Calculated properties

At the r2SCAN level, Ge substituting for Sb in Ba2LaSbO6 (C2/m) (1 in 4) shows a net magnetic moment of the simulation cell (spin only) of 1 Bohr magnetons and a largest local spin magnetic moment μ_spin of 0.215 Bohr magnetons. At the r2SCAN level, Mo substituting for Sc (MoSc) in 2H-CuO2Sc (substituted fraction x = 1/8) shows a net magnetic moment of the simulation cell (spin only) of 3 Bohr magnetons. At the r2SCAN level, Ru substituting for Mg (RuMg) in cubic magnesium germanide (substituted fraction x = 1/32) (remark: doubtful) shows a net magnetic moment of the simulation cell (spin only) of 2 Bohr magnetons and a largest local spin magnetic moment μ_spin of 1.498 Bohr magnetons. At the r2SCAN level, Na substituting for Si in α-quartz SiO2 (P3221) (5.56% Na) (remark: doubtful: the cell's symmetry or starting geometry may have kept it from a lower structure) shows a net magnetic moment of the simulation cell (spin only) of 3 Bohr magnetons and a largest local spin magnetic moment μ_spin of 0.595 Bohr magnetons. According to PBEsol, Pt substituting for Ca in Ca2Ta2O7 (Fd-3m) (1 in 8) has a net magnetic moment of the simulation cell (spin only) of 1.998 Bohr magnetons and a largest local spin magnetic moment μ_spin of 1.223 Bohr magnetons. According to OFR2, Pd substituting for Hg (PdHg) in β-mercury sulfide (F-43m) (substituted fraction x = 1/16) (remark: doubtful: the moment doesn't fit the electron count, so bands are partly filled on this k-mesh) has a net magnetic moment of the simulation cell (spin only) of 0.962 Bohr magnetons and a largest local spin magnetic moment μ_spin of 0.419 Bohr magnetons. At the EV93 level, Sn substituting for W (SnW) in WO3 (tungsten trioxide) (P-42_1m) (substituted fraction x = 1/8) (remark: doubtful: the moment doesn't fit the electron count, so bands are partly filled on this k-mesh) shows a net magnetic moment of the simulation cell (spin only) of 0.878 Bohr magnetons and a largest local spin magnetic moment μ_spin of 0.087 Bohr magnetons. According to BEEF-vdW, a neutral Br vacancy in vacancy-ordered double perovskite Cs2TeBr6 (Fm-3m) (36-atom cell) has a net magnetic moment of the simulation cell (spin only) of 1 Bohr magnetons and a largest local spin magnetic moment μ_spin of 0.322 Bohr magnetons. At the TM level, Ag substituting for Sr in SrAl4O7 (C2/c) (1 in 4) shows a net magnetic moment of the simulation cell (spin only) of 1 Bohr magnetons and a largest local spin magnetic moment μ_spin of 0.439 Bohr magnetons. At the optB88-vdW level, a neutral Li antisite on the Si site (LiSi) in H6LiNaSi (P312) (periodic cell with 72 atoms) (remark: doubtful) shows a net magnetic moment of the simulation cell (spin only) of 0.002 Bohr magnetons and a largest local spin magnetic moment μ_spin of 0.000 Bohr magnetons. According to r²SCAN+rVV10, Se substituting for S (site 4 of 4) in MnSb2S4 (P-1) (1 in 16) (remark: not the ground state) has a net magnetic moment of the simulation cell (spin only) of 20 Bohr magnetons and a largest local spin magnetic moment μ_spin of 4.438 Bohr magnetons. At the rSCAN level, a neutral Rb vacancy in RbScF2Cl2 (P4/mmm) (24-atom cell) shows a net magnetic moment of the simulation cell (spin only) of 1 Bohr magnetons and a largest local spin magnetic moment μ_spin of 0.097 Bohr magnetons. At the r2SCAN level, Cu substituting for Zn (CuZn) in Be3Se4Zn (P-43m) (substituted fraction x = 1/8) shows a net magnetic moment of the simulation cell (spin only) of 1 Bohr magnetons and a largest local spin magnetic moment μ_spin of 0.296 Bohr magnetons. At the r²SCAN+D3(BJ) level, As substituting for Te (AsTe) (site 2 of 4) in Cd5Se2Te4Zn (P3m1) (substituted fraction x = 1/16) (remark: doubtful) shows a net magnetic moment of the simulation cell (spin only) of 0.487 Bohr magnetons and a largest local spin magnetic moment μ_spin of 0.090 Bohr magnetons. At the TASK level, Pb substituting for Ag (8-fold site) in Rb2Ag4S3 (C2/m) (12.5% Pb) (remark: doubtful) shows a net magnetic moment of the simulation cell (spin only) of 0.195 Bohr magnetons and a largest local spin magnetic moment μ_spin of 0.048 Bohr magnetons. According to LDA, N substituting for O (NO) (6-fold site) in Ca4F2O3 (C2/m) (substituted fraction x = 1/9) has a net magnetic moment of the simulation cell (spin only) of 1 Bohr magnetons and a largest local spin magnetic moment μ_spin of 0.808 Bohr magnetons.